First-principles data

Calculations on Tl4NpF10 (space group C2/m) with HSE06 yield a theoretical minimum vertical gap between the valence and conduction bands of 0.78 eV.